Q: What does HSE06-D3(BJ)//r2SCAN+rVV10 with a ωB97M-V cluster correction give for the etch step (*O)3SiF + HBr(g) → (*O)2SiBrF + *OH (HBr breaking the Si-O back bond) on OH-functionalized amorphous SiO2 at 4.1 OH/nm² (at the Si that starts bonded to F at 1.58, O at 1.60, O at 1.61 and O at 1.63 Å, whose 1.63 Å bond breaks, 1.45 nm² cell) (remark: not checked against measurements; one patch of a glass that a learned potential made; one site of one small amorphous model; the reference surface relaxed to a lower form; the surface is metastable, as it has a lower form)?
A: The energy of adsorption before reaction (negative = favourable) is -0.32 eV and the reaction energy from separated reactants to product is -0.59 eV.

Task: estimate the RPBE//r2SCAN+rVV10 result for the reaction SiF4(g) → SiF3* + F* (dissociative adsorption; SiF3 goes to the Si rest atom and F to the Si adatom) at an adatom and the nearest rest atom (bare Si and bare Si) on clean Si(111) (2×2) reconstructed with adatoms (1.54 nm² cell) (remark: not checked against measurements).
Answer: pre-reaction adsorption energy (negative = energetically favorable) 0.09 eV and reaction energy relative to the separated reactants -1.21 eV

Q: What does rev-vdW-DF2//r2SCAN+rVV10 give for the reaction SiH3(NiPr2) → SiH3* + NiPr2* (dissociative adsorption) on bare p(2×2) reconstruction of Ge(100), dimers buckled (1.28 nm² cell) (remark: not checked against measurements)?
A: The ΔE_ads before reaction (negative if bound) is -0.78 eV, the reaction energy relative to the separated reactants is -0.75 eV and the energy change from the separated reactants to the product, at the best site located is -1.15 eV.